First-principles data

| compound | space group | case | theory | remark | result |
|---|---|---|---|---|---|
| rutile tin dioxide | - | Ga_Sn-Ta_Sn pair, charge +1, spin 1/2, about Cs symmetry, nucleus: Sn with 6 O at 2.00 to 2.19 Å, 2.19 Å from the atom with the most spin | DD-PBE0 on HSE06 geometries | - | site spin magnetisation (Voronoi-cell integration) -0.006 electrons |
| substitutional In on Cu sites at the (112)[1-10] symmetric tilt grain boundary of θ-phase CuAl2 | - | 0.83 nm² per solute atom | DFT (PBEsol) | not checked against measurements; a lower, rearranged form isn't counted; the fracture surfaces are metastable | ΔW_sep per solute atom (Rice-Wang), solute at the most stable site of either fracture surface, negative for embrittlement -1.57 eV |
| zinc-blende AlAs | F-43m | F on As's site, charge +2, F relaxed off the site | PBEsol (partly with r²SCAN force constants) + T-matrix | not checked against measurements; the defect's scattering is probably a little low; a charged defect's resonance can depend on the cell's size | frequency of the lowest phonon-scattering resonance, sharp or broad, determined from scattering phase shifts 4.0 THz |
| acid-mediated (H3O⁺) hydrolytic scission of the Si–O bond in aqueous Si(OH)3-OAl(OH)2(H2O) (a molecular model of aluminum silicate) | - | microsolvated by 3 extra waters, 1 mol/L etchant, associative route | ωB97M-V/SMD//B3LYP-D4 | this method missed its lab check; the metal has fewer neighbors than in many solids, so may react far more easily than its film; the metal may hold too few waters; forms with a further bridge, which can be much lower, were left out | implicit-solvent correction to the activation free energy at 25 °C -5.4 kJ/mol; ΔZPE‡ at 25 °C -10.6 kJ/mol; ΔH‡_thermal (25 °C, excl. ZPE) -1.3 kJ/mol; −TΔS contribution to ΔG‡ at 25 °C 0.8 kJ/mol |